Calculated properties

With r2SCAN, we obtain for an O atom (bonded to 1 Ga and 3 Zn; 3.00 Å from the defect) at an O vacancy (charge +2; the missing O was bonded to 2 Ga and 1 Zn; nearest metals Ga at 1.9 Å, Ga at 2.0 Å, Zn at 2.7 Å, Zn at 2.8 Å and Zn at 3.2 Å) in a-InGaZnO4 cooled at a rate of 3 × 10¹² K/s (remark: not checked against measurements; a learned potential made the glass; without the cell's charged background, about 0.2 eV higher per unit of positive charge; with the core hole its sign may differ) an initial-state oxygen 1s core-electron binding energy minus its mean value in the film without defects of 0.27 eV and an O 1s BE shift (initial state only, same atom, defective minus pristine) of -0.03 eV.